DFT results

With r2SCAN, we obtain for Mg3Au4Ga (P4/mmm) a minimum gold–gallium bond distance d_min of 2.80 Å and a minimum magnesium–gold bond distance d_min of 2.80 Å.

Calculations on V2CrFe (Fm-3m) with r2SCAN yield a minimum vanadium–chromium bond distance d_min of 2.55 Å and a minimum vanadium–iron bond distance d_min of 2.55 Å.